LAK on r2SCAN geometries predicts that an O atom (of a hydroxyl; neighbours In at 2.24 Å (which has 6 O), In at 2.25 Å (6 O), In at 2.25 Å (5 O); H at 0.977 Å; 0.98 Å from the defect) at interstitial H (charge +1; as a hydroxyl; nearest metals In at 2.8 Å, In at 2.8 Å, Ga at 2.8 Å, In at 2.9 Å and Ga at 2.9 Å) in low-density a-InGaZnO4 (ρ = 4.75 g/cm³) (remark: such values missed their lab check; a learned potential made the glass) has a ¹⁷O NMR quadrupolar coupling parameter C_Q of -5.67 MHz and a quadrupole asymmetry parameter η of 0.34.